Computed values

Formula  Symmetry  Functional  Energy of mixing from ZnTe and CdTe in the R3m structure [meV/atom]
Cd₃Te₄Zn  P4̄3m  bond-order (force field)  10.14